Computed values

r2SCAN gives a neutral Se vacancy in a sheet of I2Mg2Se (35-atom cell) an electron affinity χ of 3.15 eV.